Q: What does r2SCAN+U+rVV10 give for FeSb(PO4)2 (P21/m)?
A: The conduction-band density-of-states effective mass is 22 m₀, the N_C (300 K) is 2.6e+21 per cm³, the CB1–CB2 separation within the CBM spin channel is 0.00 eV, the effective hole mass is 1.9 m₀, the m_dh* is 5.0 m₀ and the effective density of states in the valence band at 300 K is 2.8e+20 per cm³.

Q: What does r2SCAN+rVV10 give for Bi2O2IBr (P4mm)?
A: The conduction-band density-of-states effective mass is 0.49 m₀, the N_C (300 K) is 8.7e+18 per cm³, the energy distance from the lowest conduction band to the next is 0.65 eV, the effective hole mass is 0.81 m₀, the m_dh* is 3.4 m₀ and the effective density of states in the valence band at 300 K is 1.6e+20 per cm³.